Computed values

- amorphous GaZnO_x (Ga/Zn = 1/2), Ga atom (bonded to 4 O at 1.80 to 1.88 Å), defect-free, quenched sample 7: LAK on r2SCAN geometries (remark: such values missed their lab check; a learned potential made the glass) ⁷¹Ga NMR quadrupolar coupling parameter C_Q -8.3 MHz
- quartz-type GeO₂, nearest-neighbor Al_Ge–N_O pair, charge 0, spin 1, about C1 symmetry, nucleus: O with 1 Al at 1.71 Å and 1 Ge at 1.72 Å, 2.76 Å from the atom with the most spin: r2SCAN on HSE06 geometries (remark: in a test radical the isotropic part was over 25% off the all-electron value) a_iso(¹⁷O) -7.39 MHz, ¹⁷O anisotropic hfi parameter (A∥ − a)/2 -5.33 MHz
- Ti2AlC (space group P63/mmc), Ni migration by the interstitial mechanism: optB86b-vdW on r2SCAN geometries (remark: not checked against measurements) migration barrier within the (001) plane 0.65 eV, upper limit on the migration energy for diffusion in all three dimensions 5.73 eV, transition-state solution energy of Ni, highest saddle, vs. elemental bulk Ni 0.61 eV
- bimolecular gas-phase exchange SiH₃N(CH₃)₂ + BBr₃ → SiH₂BrN(CH₃)₂ + BHBr₂: transition-state theory with Eckart tunneling on PBE0-D3(BJ)//ωB97X-D3(BJ) (remark: not checked against measurements) log10 k at 100 °C (high-pressure limit, k in cm³ molecule⁻¹ s⁻¹) -17.7, log10 k at 200 °C (high-pressure limit, k in cm³ molecule⁻¹ s⁻¹) -17.3, log10 k at 300 °C (high-pressure limit, k in cm³ molecule⁻¹ s⁻¹) -17.0, log10 k at 400 °C (high-pressure limit, k in cm³ molecule⁻¹ s⁻¹) -16.8
- 4H-SiC (space group P6₃mc), pair made of a Mg-for-Si substitution and a vanadium-for-Si substitution, in its lowest form at each charge: DFT-HSE06 (remark: not checked against measurements) ΔEf (q = 0) at a hydrostatic volume change ΔV/V0 = -1.5% 204 meV, ΔEf (q = 0) at a hydrostatic volume change ΔV/V0 = +1.5% -202 meV, formation energy at -2% (001) biaxial strain relative to the unstrained crystal, q = 0 461 meV, formation energy at +2% (001) biaxial strain relative to the unstrained crystal, q = 0 -532 meV, formation energy at -1% strain under [100] uniaxial stress relative to the unstrained crystal, charge state 0, energetically most favourable orientation 57 meV, formation energy at +1% strain under [100] uniaxial stress relative to the unstrained crystal, charge state 0, energetically most favourable orientation -159 meV
- (2×1)-reconstructed Si(100) surface with each dimer atom capped by one Br, Cl atom (in CH3AlCl; bonded to Al) of reacted AlMe2Cl (split into CH3AlBrCl (with Br from the slab, with no bond to the surface) and CH3 (on Si)), coverage 0.85 per nm²: HSE06 ΔSCF on r2SCAN+rVV10 geometries (remark: not checked against measurements; other products may be lower) core-level Cl 2p3/2 binding-energy shift relative to Cl bonded to Al in gaseous AlMe2Cl -1.33 eV
- SiH₃CH₃* → SiH₂CH₃* + H* on CoSi(100) (Co/Si-terminated) with 0.6 nm⁻² of preadsorbed 1,4-diisopropyl-1,4-diazabutadiene, 1.56 nm² cell, iPr-dad: 1,4-diisopropyl-1,4-diazabutadiene: rev-vdW-DF2 (remark: this method missed its lab check on clean surfaces' barriers) reverse Ea relative to isolated adsorbed products 0.78 eV, ETS relative to the gas-phase reactant -1.02 eV
- gas-phase oxidative insertion of Ir(cod)(acac) into CH₃OH to form IrH(CH₃O)(cod)(acac), acac: acetylacetonate, cod: 1,5-cyclooctadiene: PW6B95-D3(BJ)//ωB97X-D3(BJ) (remark: the same calculation in ωB97M-V missed its lab check on transition metals' reaction enthalpies; a species has a lower, rearranged form) enthalpy change of the reaction at 298 K 43.3 kJ/mol
- scission of the Ge–O linkage in Ge(GeH₃)₃–OGeH₃ (cluster representing the native oxide on Ge) by HCl in water, 3 further explicit waters, etchant at 1 mol/L, its parts already together, associative path: PBE0-D3(BJ)/SMD//B3LYP-D4 (remark: this method missed its lab check; no saddle was found, so a constrained structure stands in for it) relative Gibbs energy of TS1 (Ge-Cl formation, 25 °C, separated reactants taken as zero) 32.6 kJ/mol, ΔG‡(TS2) with respect to the separated reactants for Ge–O bond scission at 25 °C -1.4 kJ/mol
- O-doped AlP (F-43m, 7.6×10²⁰ cm⁻³, 3.12% of P sites substituted), periodic array of neutral dopants, at the undoped r2SCAN lattice, site symmetry 3m, no spin-orbit coupling: TASK on r2SCAN geometries (remark: not checked against measurements) ratio of doped to pristine conduction band velocity where EF would lie with one electron per dopant, corrected for the array's zone folding 0.90, Bloch spectral weight of the unfolded CB where EF would lie if each dopant donated one electron 76 %, O-projected weight of the conduction band at the EF expected for one electron per dopant 2.7 %, projected weight of the undoped conduction band on the atom to be replaced, at the level one electron per dopant would reach 1.6 %
- atomic N adsorbed on α-cristobalite SiO2(101) with 4.9 Cl per nm², coverage 0.61 per nm², reacted: NCl (with Cl from the surface, on Si): ωB97M-V//r2SCAN+rVV10 (remark: not checked against measurements; other products may be lower) reactive adsorption energy from the gas (negative if exothermic) -1.34 eV
- the reaction Ni(EtCp)2(g) + 3 Al(N(CH3)2)3(g) → NiAl3(s) + 23/2 C2H2(g) + 9 HCN(g) + 20 H2(g): r2SCAN+rVV10//rev-vdW-DF2 (remark: this method missed its lab check, putting depositions too far uphill) reaction energy without zero-point or thermal corrections 53.32 eV, Gibbs free energy change at 200 °C for gaseous reactants and products each at 1 bar 22.50 eV, Gibbs free energy change at 300 °C for gaseous reactants and products each at 1 bar 17.29 eV, Gibbs free energy change at 400 °C for gaseous reactants and products each at 1 bar 12.04 eV